Simulation summary

compound, symmetry, functional, result
AlZnZrHf, "I-4m2, No. 119", DFT-r2SCAN, unscreened plasma energy of free electrons 4.05 eV; least unscreened plasma energy over polarisations 2.93 eV; lowest plasmon 16.27 eV; plasmonic quality −ε1/ε2 at 633 nm 0.01; sunlight absorbed by an opaque piece 43 %; daylight through a 10 nm film 28 %
AlAu5, "C2/m, No. 12", DFT-r2SCAN, states at the Fermi level per eV per atom of its element (Au 5d) 0.083; states at the Fermi level per eV per atom of its element (Al 3p) 0.33
Mn2GeCl6, "C2/m, No. 12", r²SCAN+U+rVV10, electron mass (at 7° from [101]) 1.5 m_e; electron mass (along b) 2.4 m_e; electron mass (at 9° from [10−1]) 9.8 m_e
TiFe3Bi3SrO12, "R3, No. 146", r²SCAN+U, quadrupole coupling size (Ti) 11.7 MHz; highest NQR line (Ti) 2.50 MHz
VPtO4, "I41md, No. 109", DFT-r2SCAN, Curie Weiss temperature -1.9 K
RhCu2BaF8, "C2/m, No. 12", r²SCAN+U, states at the Fermi level per eV per atom of its element (Ba 5d) 0.043; states at the Fermi level per eV per atom of its element (Cu 3d) 2.27; states at the Fermi level per eV per atom of its element (Rh 4d) 0.27; states at the Fermi level per eV per atom of its element (F 2p) 0.11
CoMg2La6N, "I4/m, No. 87", DFT-r2SCAN, interband ε2 (3 eV) 8.8; interband ε2 (5 eV) 4.6
ThPd3K2S6, "Fmmm, No. 69", r²SCAN+rVV10, "electrons per atom (filled shells, K 3p) 6.0; band centre from the valence band top (filled shells, K 3p) -13.36 eV; electrons per atom (filled shells, Pd 4d) 8.9; band centre from the valence band top (filled shells, Pd 4d) -2.58 eV; electrons per atom (filled shells, Th 6d) 2.4; electrons per atom (filled shells, Th 5f) 0.6"
Zn4Au2Ca3, "C2/m, No. 12", DFT-r2SCAN, plasma frequency 5.57 eV; rms Fermi velocity 6.84 ×10⁵ m/s; resistivity times mean free path 11.8 ×10⁻¹⁶ Ω m²; lowest plasma frequency 4.95 eV; highest plasma frequency 6.16 eV; resistivity times mean free path along best axis 9.46 ×10⁻¹⁶ Ω m²
La6Ga5Al, Immm, DFT-r2SCAN, "electrons per atom (filled shells, Ga 4p) 1.9; band centre from the Fermi level (filled shells, Ga 4p) -1.41 eV; electrons per atom (filled shells, Al 3p) 1.9; band centre from the Fermi level (filled shells, Al 3p) -1.42 eV"
CdCr2P4O14, "P-1, No. 2", r²SCAN+U, other spins edge below the valence band top 1.07 eV; other spins edge above the conduction band bottom 0.09 eV
RhF4, Fdd2, DFT-r2SCAN, elastic constant (C11) 86.1 GPa; elastic constant (C12) 55.1 GPa; elastic constant (C13) 23.9 GPa; elastic constant (C22) 97.9 GPa; elastic constant (C23) 30.6 GPa; elastic constant (C33) 32.8 GPa